Computed values

With MS-PBEl, we obtain for As<sub>Ge</sub> in CuTiGe (space group Pnma) (dopant: As, 12.5%) a density of states N(E) averaged over approximately E<sub>F</sub> ± 0.4 eV of 0.600 states/eV per atom. Calculations on In<sub>Ca</sub> in CaY<sub>2</sub>SnO<sub>6</sub> (space group R3) (substituted fraction x = 1/4) with HSE06 yield a theoretical largest spacing between adjacent energy levels near the Fermi level of 4.308 eV and a theoretical energy gap between occupied and unoccupied states of 0.000 eV. With PBEsol, we obtain for the (110) face of Ba<sub>8</sub>ZnGa<sub>2</sub> (space group C2/m) (5.5 Å slab) a density of states N(E) averaged over approximately E<sub>F</sub> ± 0.2 eV of 1.026 states/eV per atom. Calculations on Sn<sub>I</sub> (site 3 of 4) in BaPdI<sub>4</sub>O<sub>12</sub> (space group P1) (dopant: Sn, 12.5%) with DD-RSH-CAM yield a theoretical energy gap between occupied and unoccupied states of 2.876 eV, a net spin magnetic moment per cell of 1 Bohr magnetons and a largest local magnetic moment (spin contribution) of 0.537 Bohr magnetons. Calculations on Ag8Al (space group I4/mmm) with MGGAC yield a density of states N(E) averaged over approximately E<sub>F</sub> ± 0.4 eV of 0.269 states/eV per atom. With rVV10, we obtain for As<sub>2</sub>S<sub>2</sub>Se (space group P2<sub>1</sub>/c) (remark: doubtful: it relaxed to a cell whose proportions differ from the given one's by over 8%) an average electron effective mass of 0.59 m_0. Calculations on the (100) face of Pb<sub>2</sub>CdS<sub>3</sub> (space group Immm) (8.0 Å slab) with r²SCAN yield an ionization potential (IP) of 4.82 eV. Calculations on neutral V<sub>C</sub> in Ba<sub>2</sub>IrAgC (space group P4/mmm) (30 atoms per supercell) with r²SCAN yield a density of states N(E) averaged over approximately E<sub>F</sub> ± 0.4 eV of 0.529 states/eV per atom.